First-principles data

Within DFT (r2SCAN), RbFeN2 (Fd-3m) is found to have a net spin moment of 0.0 μ_B/atom.
Within HSEsol, LiThAgAs2 (P3m1) is found to have a high-frequency dielectric constant ε_∞ of 12.46, a frequency of the softest optical mode at the Brillouin-zone center of 81 1/cm and a maximum zone-center phonon frequency with LO-TO splitting of 372 1/cm.